DFT results

At the BEEF-vdW level, Pt<sub>2</sub>AuZn<sub>3</sub> in P4/mmm, no. 123 shows a N(E) within ~0.2 eV of E<sub>F</sub> of 0.260 states/eV per atom.

According to BEEF-vdW, a two-dimensional structure of Ta<sub>2</sub>WMo<sub>2</sub>S<sub>10</sub> in Cm, no. 8 (2-layer) has a N(E) within ~0.2 eV of E<sub>F</sub> of 0.357 states/eV per atom.